low-density a-InGaZnO4 (ρ = 5.24 g/cm³), O atom (bonded to 2 In and 1 Zn; 3.68 Å from the defect) at an O vacancy holding one H (charge -1; as H on metal; the missing O was bonded to 2 Ga and 1 Zn; nearest metals Ga at 1.4 Å, Ga at 1.4 Å, Zn at 1.9 Å, Ga at 3.8 Å and In at 3.8 Å); r²SCAN (remark: not checked against measurements; a learned potential made the glass; metals trap two of the electrons, and in HSE06 such forms are almost never as stable as charge +1; without the cell's charged background, about 0.2 eV higher per unit of positive charge; with the core hole its sign may differ); O 1s binding energy shift without final-state effects, relative to the O average in the defect-free film -0.23 eV; initial-state O 1s core-level binding energy shift relative to the same atom in the defect-free structure -0.01 eV
wet-etch step in which HF and H3O⁺ in water jointly break the Al-N bond of the AlN cluster model Al(OH)2(H2O)-NHAl(OH)2(H2O), via initial addition of the incoming ligand to the metal, 1 M etchant as a preformed complex, 3 added explicit waters; r²SCAN-D4/SMD//B3LYP-D4 (remark: this method missed its lab check; includes the metal's uptake of water; the metal may hold too few waters; forms with a further bridge, which can be much lower, were left out); reactant-complex free energy at 25 °C, referenced to the free reactants -74.8 kJ/mol; Gibbs free energy of the first transition state (Al-F bond formation and H transfer) relative to the separated reactants at 25 °C -21.4 kJ/mol; G_rel of the intermediate after coordination of a new non-water ligand to the metal and before bond cleavage (25 °C, reference: separated reactants) -102.5 kJ/mol; G_rel of transition state 2 (H transfer and Al–N bond rupture, 25 °C, zero at the isolated reactants) -30.5 kJ/mol; ΔG(separated reactants → product complex) at 25 °C -129.4 kJ/mol
freestanding (101)-oriented Hf0.5Zr0.5O2 thin film 12 cation layers thick, cut from the ferroelectric orthorhombic Pca2_1 phase, c-axis polarization, plane-by-plane Hf/Zr alternation, 1 extra F⁻ on the + surface and as many F in place of O on the − surface per 37 Å² cell; r²SCAN+rVV10 (remark: not checked against measurements); avg. cation Bader charge, cation layer no. 7 from positive polar face 2.67 e; avg. cation Bader charge, cation layer no. 8 from positive polar face 2.67 e; avg. cation Bader charge, cation layer no. 9 from positive polar face 2.67 e; avg. cation Bader charge, cation layer no. 10 from positive polar face 2.67 e; avg. cation Bader charge, cation layer no. 11 from positive polar face 2.67 e; avg. cation Bader charge, cation layer no. 12 from positive polar face 2.63 e
Ga-Zn-O in the amorphous phase (Ga:Zn at. ratio 1:5), O atom (bonded to 1 Ga and 3 Zn; 3.78 Å from the defect) at interstitial H (charge -1; as a hydroxyl; nearest metals Zn at 2.2 Å, Ga at 2.3 Å, Zn at 2.5 Å, Zn at 2.6 Å and Zn at 2.7 Å); HSE06 on r²SCAN geometries (remark: such values missed their lab check; a learned potential made the glass; metals trap two of the electrons, and in HSE06 such forms are almost never as stable as charge +1; includes a lasting rearrangement of the glass); C_Q (e²qQ/h) of ¹⁷O -2.24 MHz
tungsten in place of an tantalum atom in amorphous Ta36Si14N50, mean across local environments, one per site; RPBE on r²SCAN geometries (remark: not checked against measurements; a learned potential made the glass; only 1 site gave a value; sites were chosen for an easy hop of the host's atom); E_m into a neighbouring V_Ta 1.60 eV
gaseous AsI3, name: arsenic triiodide; ωB97M-V//ωB97X-D3(BJ); contribution of arsenic 4p atomic orbitals to the molecular orbital holding the excess electron in the relaxed anion 55 %; contribution of iodine 5p atomic orbitals to the molecular orbital holding the excess electron in the relaxed anion 40 %; r_rms of the extra electron's orbital in the relaxed anion 2.4 Å
LuB2C2 in P4/mbm, r²SCAN geometry; r²SCAN+SOC + Boltzmann transport with a constant mean free path (remark: not checked against measurements); transverse ordinary magnetoresistance Δρ/ρ_0 (three-axis mean, B × mean free path = 100 T·nm) 2.2 %; transverse ordinary magnetoresistance Δρ/ρ_0 (three-axis mean, B × mean free path = 1000 T·nm) 39 %; orbital Δρ_∥/ρ_0 averaged over three axes at Bℓ = 100 T·nm 0.29 %; orbital Δρ_∥/ρ_0 averaged over three axes at Bℓ = 1000 T·nm 6.2 %
the reaction cyclo[CCHCH(O)CHCH]* + O* → cyclo[CCCH(O)CHCH]* + OH* on Mo(321); rev-vdW-DF2 (remark: not checked against measurements); ΔE_rxn (species adsorbed separately) -0.02 eV
InMe3 adsorbed on fluorinated monoclinic ZrO2(-111), with 18.0 F per nm², coverage 0.75 per nm², reacted: split into InC2H6 (on F) and CH3 (on Zr), 1 In-C bond opened; ωB97M-V//r²SCAN+rVV10 (remark: not checked against measurements; the surface is metastable, as it has a lower form; other products may be lower); adsorption energy of the reacted state relative to the gas-phase molecule (negative if exothermic) -1.47 eV
HF2⁻ attack in aqueous solution that breaks the Si–Si bond of Si(OH)2-Si on a (100)-type edge of a ten-atom silicon cage passivated with hydrogen, microsolvated by 3 extra waters, 1 mol/L etchant, associative route; r²SCAN-D4/SMD//B3LYP-D4 (remark: this method missed its lab check; the change with temperature is unreliable); log10 k (Eyring, per bond, k in s⁻¹, 80 °C, 1 M etchant) 5.1
reaction of the OH⁻ anion with GeH(SiH3)F–SiH3 (model compound for SiGe) that cleaves the Ge–Si linkage in water, microsolvated by 3 extra waters, 1 mol/L etchant, associative route; LC-ωPBE-D3(BJ)/SMD//B3LYP-D4 (remark: this method missed its lab check; in ωB97M-V/SMD it lies below a neighboring minimum, so is no barrier from that side); Gibbs free energy of the first transition state (Ge-O bond formation and 2 H transfers) relative to the separated reactants at 25 °C 33.1 kJ/mol
hexagonal La2O3 in P-3m1, Zr on La's site, net spin 0 μB at charge +1 and 1 μB at charge 0, in a metastable form at charge +1; HSE (remark: such energies were too low in their lab check); vertical defect-to-conduction-band transition energy, initial charge 0 1.62 eV
amorphous oxide with a metal composition of In:Ga:Zn = 1:2:1, Zn atom (neighbours O at 1.89, 1.99 and 2.01 Å; nearest metal Ga at 2.91 Å; 1.77 Å from the defect) at an O vacancy (charge +1; the missing O was bonded to 2 Ga and 1 Zn; nearest metals Zn at 1.8 Å, Ga at 1.9 Å, Ga at 2.3 Å, Ga at 2.9 Å and Ga at 3.6 Å); LAK on r²SCAN geometries (remark: a learned potential made the glass; this form is never the stable one in HSE06); integrated s spin density within the atom's PAW sphere 0.025 electrons; n_p↑ − n_p↓ within the atomic PAW sphere 0.039 electrons; l = 2 spin population in the atom's PAW augmentation sphere 0.015 electrons
V_O with 2 N substituting for 2 adjacent O, near the amorphous Al2O3/amorphous In3GaZn2O8 interface, in the amorphous Al2O3, 0.4 Å away from interface 1; HSE (remark: one site in one model; a broken-symmetry spin state); net spin moment of the cell at charge +2 0.00 μB; largest atomic Hirshfeld spin population, on N, charge state +2 -0.79 μB
clean (0001) surface of β-Si3N4, surface Si atom (bonded to 4 N, and to Zn of the adsorbate; 1.8 Å below the adsorbate-free surface's top heavy atom) beside reacted ZnEt2 (split into C2H5Zn (on N and Si) and C2H5 (on Si)), coverage 0.67 × 10¹⁴ cm⁻²; r²SCAN+rVV10 (remark: the surface is metastable, as it has a lower form; other products may be lower); d_min(Si–N) 1.70 Å; d_max(Si–N) 1.76 Å; surface–adsorbate Si–Zn bond length 2.53 Å
gas-phase protolysis Pt(acac)2 + N2H4 → Pt(NH2NH)(acac) + Hacac, Hacac: acetylacetone (enol), acac: acetylacetonate; transition-state theory with Eckart tunneling on PBE0-D3(BJ)//ωB97X-D3(BJ) (remark: the same calculation in ωB97M-V missed its lab check on rates); log10 of the high-pressure-limit rate constant (cm³ molecule⁻¹ s⁻¹) at 100 °C -24.4; log10 of the high-pressure-limit rate constant (cm³ molecule⁻¹ s⁻¹) at 200 °C -22.2; log10 of the high-pressure-limit rate constant (cm³ molecule⁻¹ s⁻¹) at 300 °C -20.7; log10 of the high-pressure-limit rate constant (cm³ molecule⁻¹ s⁻¹) at 400 °C -19.7
In-Zn-O in the amorphous phase (In:Zn at. ratio 1:1), O atom (neighbours Zn at 2.00 Å (which has 4 O), Zn at 2.04 Å (4 O), In at 2.11 Å (5 O), In at 2.29 Å (5 O)), pristine structure from quench run 4; r²SCAN (remark: not checked against measurements; a learned potential made the glass); O 1s binding energy shift without final-state effects, relative to the O average in the defect-free film 0.42 eV
AlCl3 on unpassivated, bare Co(0001), 1.19 intact molecules per nm²; vdW-DF2 (remark: the same calculation in r2SCAN+rVV10 missed its lab check; counts from the monomer, though the vapour can be largely dimers; at best metastable, as a reacted form is lower in r2SCAN+rVV10); binding energy to the surface (negative if bound) -0.99 eV
CH3C(CH2)OH adsorbed on RhSi(011) (MnP type, b < a < c setting) with Si termination; detailed balance with unit sticking on rev-vdW-DF2 (remark: this method missed its lab check on binding energies); desorption rate constant at 200 °C, log10(k/s⁻¹) 5.6; desorption rate constant at 300 °C, log10(k/s⁻¹) 7.6; desorption rate constant at 400 °C, log10(k/s⁻¹) 8.9
cobalt cluster containing 3 atoms, supported on copper(100), lowest-energy structure found, unreacted with the surface; RPBE (remark: the same calculation in r2SCAN+rVV10 missed its lab check); energy gain per atom on clustering of isolated adatoms (positive if clustering is favourable) 0.48 eV; adatom detachment energy (one atom, final state an isolated adatom) 0.77 eV; E_f/atom, referenced to the bulk metal 1.26 eV; average binding energy per atom of the supported cluster, free-atom reference (positive = bound) 3.09 eV
W(110)/a-HfO2/W(110) stack with 6.2 extra O atoms per nm², O atom (bonded to 2 W at 2.15 to 2.16 Å and 2 Hf at 2.21 to 2.35 Å; 1.6 Å into the amorphous HfO2 from the electrode's outer plane) in a stack; r²SCAN ΔSCF (remark: atoms' shifts narrowly missed their lab check; one small model of the interface; the stack has a lower, rebuilt form; the oxide's binding energies are probably too high); Fermi-level-referenced O 1s binding energy (calibrated with one measured line) 530.72 eV
initially bare bixbyite Y2O3(111), after adsorbing 3.1 HCl per nm², 1.94 nm² cell; HSE06//r²SCAN+rVV10 (remark: a rebuilt layer, which a real surface needn't reach); shift of the vacuum level from the unmodified surface, relative to the potential deep in the slab 0.21 eV
4H-SiC in P6_3mc, Cl–H defect pair (Cl_C–H_i), 4H polytype, charge +2, Cs symmetry, local vibrational mode: the highest of 3, mainly a stretch of Si-H; r²SCAN (remark: the structure may be metastable in r2SCAN); harmonic vibrational frequency 2313 1/cm; harmonic frequency with the defect's H replaced by D 1655 1/cm
Ta(NH)Cl* isomerization to Ta(HCl)N* on ε-TaN(10-11) (N termination); RPBE//rev-vdW-DF2 (remark: this method puts whole depositions too far uphill); ΔE_rxn (species adsorbed separately) 2.50 eV
the aqueous cleavage of the Si-C bond of Si(CH2SiH3)(OH)2-CH2SiH3 (a cluster model of SiC or SiCO) by water (helped by H2PO4⁻), 3 further explicit waters, etchant at 1 mol/L, dissociative path; ωB97M-V/SMD//B3LYP-D4 (remark: this method missed its lab check; no saddle was found, so a constrained structure stands in for it); Gibbs free energy of TS2 (Si–O bond formation and 3 H transfers) relative to the separated reactants at 25 °C 113.0 kJ/mol
W in Im-3m, Al_W at the 71° mixed 1/2⟨111⟩ dislocation, slip vector 1/2⟨111⟩ on (110), line sense along ⟨111⟩, one defect per 8.2 Å of dislocation length; GGA-PBEsol; shortest interatomic distance to Al in the bulk crystal 2.75 Å; Löwdin partial charge of Al in bulk material -0.57 e
SiH2I* → SiHI* + H* on the Si-terminated tetragonal WSi2(112) surface; rev-vdW-DF2 (remark: this method missed its lab check); intrinsic activation energy of the surface step, from the adsorbed reactant 0.46 eV
bare monoclinic HfO2(-111), F atom (in F5Mo; bonded to Mo, and to 2 Hf of the surface) of the adsorbed product of the step MoF6 → MoF5* + F*, coverage 0.76 per nm²; r²SCAN on r²SCAN+rVV10 geometries (remark: the product may have lower forms); ground-state q_Bader(F) -0.74 e; atoms-in-molecules (AIM) charge on F with the core vacancy present and its charge counted -0.04 e; extra electrons in the adsorbate's Bader volumes with the core hole relative to the ground state (overestimate of charge transfer) 0.25
amorphous In-Ga-Zn oxide (In:Ga:Zn = 2:1:1), Ga atom (bonded to 4 O; 3.52 Å from the defect) at interstitial H (charge +1; as a hydroxyl; nearest metals Ga at 2.3 Å, In at 2.4 Å, Ga at 2.5 Å, Ga at 2.8 Å and In at 3.0 Å); HSE06 on r²SCAN geometries (remark: such values missed their lab check; a learned potential made the glass); ⁷¹Ga NMR quadrupolar coupling parameter C_Q -21.0 MHz
alpha-quartz SiO2, P replacing O (PO), net magnetization 1 μB (q = +2), 2 μB (q = +1), metastable geometry for q = +2; HSE (remark: it has rearranged away from the named sites; the spin is unsure; a lower electronic state was found; such energies were too low in their lab check); E_em for electron capture at q = +2 (vertical, if radiative) 3.38 eV; vertical optical ionization energy, hole to the valence band, initial charge state +2 4.45 eV
amorphous In-Ga-Zn oxide (In:Ga:Zn = 2:1:2), O atom (bonded to 1 In, 2 Ga and 1 Zn; 2.53 Å from the defect) at interstitial H (charge +1; as a hydroxyl; nearest metals Zn at 2.4 Å, In at 2.5 Å, Ga at 2.5 Å, Ga at 2.5 Å and Zn at 2.6 Å); LAK on r²SCAN geometries (remark: such values missed their lab check; a learned potential made the glass); C_Q (e²qQ/h) of ¹⁷O -3.59 MHz
Yb-doped m-ZrO2 (P21/c), 6.25 cat% Yb, with 1.56% compensating O vacancies, fully relaxed Zr30Yb2O63 supercell, one special quasi-random structure; HSE (remark: not checked against measurements); pseudocubic short-axis length 5.166 Å; pseudocubic lattice parameter b_pc, with a_pc ≤ b_pc ≤ c_pc 5.210 Å; largest pseudocubic lattice parameter 5.332 Å